When AuYSrSe3 [Cmcm] is calculated with r²SCAN, the ΔEf is -1.70 eV/atom. We ran HSE on Ni8Pd6PtFe [Cmmm] and found that its total magnetic moment per atom is 0.89 μ_B/atom. When the (110) surface of LiAlSe2 [I-42d] (4.1 Å film) is calculated with TM, the ionization energy is 6.31 eV. We ran r2SCAN-L on a neutral P vacancy (site 4 of 4) in HfZr3P4 [P3m1] (32-atom cell) and found that its density of states within about 0.4 eV of the Fermi energy is 0.418 states/eV per atom. When substitutional Zn on the Cd site in CdFrCl3 [Pm-3m] (on 1 of 8 sublattice sites) is calculated with HSE, the calculated largest spacing between adjacent energy levels near the Fermi level is 3.069 eV and the calculated energy gap between occupied and unoccupied states is 3.069 eV. We ran GGA-PBEsol on the (1 0 0) facet of Ga2Au3Y [C2/m] (22.9 Å thin film) and found that its work function φ is 4.56 eV. When Cu6Ni4RuCo [Cm] is calculated with HSE, the calculated E_gap is 0.00 eV. When the (10-10) facet of Rh2Mg [P63/mmc] (8.8 Å thin film) is calculated with HSE12, the calculated E_gap is 0.00 eV. When a neutral vacant Sc site in ZrScP2 [R-3m] (periodic cell with 52 atoms) is calculated with r²SCAN, the average outward relaxation of the first-neighbor shell around the defect is -0.004 Å and the maximum host-atom displacement is 0.036 Å. When Bi3La [I4/mmm] is calculated with LDA, the density of states within about 0.2 eV of the Fermi energy is 0.722 states/eV per atom and the average electron speed at the Fermi level is 6.594 10⁵ m/s. We ran r²SCAN on a neutral Ga-on-Si antisite in PtGaSi [P4/nmm] (24-atom cell) and found that its density of states within about 0.4 eV of the Fermi energy is 0.331 states/eV per atom. We ran GGA-PBEsol on the (1 0 1) facet of Y3Ge2 [P4/mbm] (7.3 Å thin film) and found that its work function φ is 3.21 eV. When substitutional Bi on the La site in LaSbO4 [C2/c] (on 1 of 8 sublattice sites) is calculated with vdW-DF3-opt2 (remark: doubtful: it includes the strain energy of another functional's geometry), the energy of substitution is 6.13 eV. When the (0 1 0) facet of CuAuBa2 [Amm2] (11.3 Å thin film) is calculated with GGA-PBEsol (remark: doubtful), the density of states within about 0.2 eV of the Fermi energy is 0.843 states/eV per atom. We ran HSE on substitutional Hf on the Ta site (site 1 of 2) in Mo13Ta3 [Amm2] (on 1 of 6 sublattice sites) and found that its energy of substitution is 0.58 eV. We ran r2SCAN+SOC on a neutral As interstitial in Ta2Nb2As5P3 [Cm] (36-atom cell, from the pure elements) (remark: doubtful: it includes the strain energy of another functional's geometry) and found that its E_form is 4.43 eV. When Pt2RhRu3 [P3m1] is calculated with PET-MAD-S 1.6 (machine-learned potential) (remark: without LO-TO splitting), the maximum zone-center phonon frequency (no LO-TO splitting) is 253 1/cm. We ran GGA-PBEsol on the (1 0 1) facet of Bi2Fe [I4/mcm] (10.9 Å thin film) and found that its density of states within about 0.2 eV of the Fermi energy is 0.954 states/eV per atom and its spin polarization near the Fermi level is -38.83 %. When MnCuSrTe3 [P21/m] is calculated with PBEsol+DMFT, the largest screened d-shell local moment in the paramagnetic phase is 4.138 μ_B and the largest unscreened (instantaneous) d-shell local moment is 4.217 μ_B. When MoWTaP3 [R3] is calculated with r²SCAN, the lattice parameter along the a axis is 5.653 Å and the c is 9.674 Å. When FeRh2Ge [I4/mmm] is calculated with WC (remark: doubtful: it includes the strain energy of another functional's geometry), the ΔEf is -0.32 eV/atom. When Al4Ru5Mn [P4/mmm] is calculated with GGA-PBEsol (remark: without LO-TO splitting), the maximum zone-center phonon frequency (no LO-TO splitting) is 350 1/cm. When GaCd2CuTe4 [I-42m] is calculated with r²SCAN, the directionally averaged hole effective mass (harmonic mean) is 0.186 m_e. We ran r²SCAN on the (0001) facet of IrCaO3 [R-3] (9.7 Å thin film) and found that its largest local spin magnetic moment μ_spin is 0.512 μ_B. When Nb substituting for Co in CsCl-type CoSi [Pm-3m] (12.5% Nb) is calculated with HSE03 (remark: doubtful), the M_tot per cell is 5.182 μ_B and the largest local spin magnetic moment μ_spin is 1.160 μ_B. When La4Mg4N4S3O [Cm] is calculated with vdW-DF2 (remark: doubtful), the directionally averaged hole effective mass (harmonic mean) is 1.531 m_e. When a neutral Fe vacancy in Sr3Fe2O4Cl2 [I4/mmm] (33-atom cell, from the pure elements) is calculated with LDA (remark: doubtful: it includes the strain energy of another functional's geometry), the E_form is -0.09 eV. When CoRh [P4mm] is calculated with PET-OMat-S (machine-learned potential), the atomic volume is 12.6 Å³ per atom. We ran LDA on the (0 0 1) facet of VBa2O4 [I4/mmm] (13.3 Å thin film) and found that its density of states within about 0.2 eV of the Fermi energy is 0.413 states/eV per atom, its spin polarization near the Fermi level is 81.46 % and its largest local spin magnetic moment μ_spin is 0.621 μ_B. When the (10-10) facet of GaScMg [P63/mmc] (4.1 Å thin film) is calculated with GGA-PBEsol, the work function φ is 3.46 eV. When the (0 1 0) facet of CdTlBr3 [Pnma] (4.1 Å thin film) is calculated with r²SCAN, the CBM depth below vacuum is 2.85 eV. We ran GGA-PBEsol on substitutional Ag on the Nb site in NbO [Pm-3m] (on 1 of 12 sublattice sites) and found that its density of states within about 0.4 eV of the Fermi energy is 0.428 states/eV per atom.